Calculated properties

Calculations on LaY<sub>2</sub>P<sub>3</sub> [No. 164] with r2SCAN+rVV10 yield a volume per atom of 24.3 Å³ per atom.
Calculations on La<sub>3</sub>MoS<sub>6</sub> [No. 14] with r2SCAN+rVV10 yield a formation energy from the elements of -2.01 eV per atom.
Calculations on Nb<sub>2</sub>MoZn<sub>6</sub> [No. 36] with r²SCAN yield a ρ of 8.66 g/cm^3, an energy relative to competing phases of -6 meV/atom, an E<sub>coh</sub> of 3.22 eV per atom and a DOS at the Fermi level of 0.39 per eV per atom.
With r²SCAN, we obtain for AgAl<sub>3</sub>O<sub>5</sub> [No. 164] a formation energy from the elements of -2.77 eV per atom.